{"compound": "Hf₃Si₃N₈", "space_group": "P6̄", "method": "DFT-r2SCAN", "direction-averaged optical dielectric constant": 5.125, "directionally averaged long-wavelength refractive index": 2.264, "birefringence (n_e − n_o)": 0.057}